Crystal & Symmetry & Case & Theory & Remark & ∫(ρ↑ − ρ↓) dV over the atom's Voronoi cell [electrons] \\
\hline
quartz (SiO2) & P3_221 & complex of an interstitial lithium atom and a nitrogen substitutional on oxygen, charge -1, spin 1/2, about C1 symmetry, nucleus: Si with 4 O at 1.60 to 1.62 Å, 3.14 Å from the atom with the most spin & DD-PBE0 on HSE06 geometries & this charge is never the stable one & 0.006 \\